Calculated properties

Within r²SCAN+rVV10, DyFrTe4 [P4/nbm] is found to have a shortest Te–Te bond length of 2.80 Å, a d_NN(Dy–Te) of 3.19 Å and a d_NN(Fr–Te) of 3.97 Å. Within r2SCAN, TaSr2K3O6 [C2/m] is found to have a hole effective mass along a of 3.2 m0, an effective hole mass parallel to b of 3.9 m0 and an effective mass of holes along c* of 16 m0. UAg3I2Cl6 [C2/m] was studied in HSE06, where its theoretical band gap E_g equals 1.87 eV. Within r2SCAN, Ir2Y3Ge4 [C2/m] is found to have an imaginary dielectric function ε_2 (interband only) at 3 eV of 12 and an imaginary dielectric function ε_2 (interband only) at 5 eV of 11.